DFT results

Compound & System & Method & Remark & Bader charge of O (ground state) [e] & Bader charge of O (with the core hole, counting its charge) [e] \\
\hline
α-cristobalite SiO2(101) with 4.9 single silanols per nm² & surface O atom (bonded to H, and to Ge of the adsorbate; accepting an H bond from O, donating an H bond to O; 0.6 Å above the adsorbate-free surface's top heavy atom) beside reacted GeH2 (turned into GeH3O (with OH from the slab, on Si)), coverage 0.61 per nm² & r²SCAN on r²SCAN+rVV10 geometries & other products may be lower & -1.26 & -0.81 \\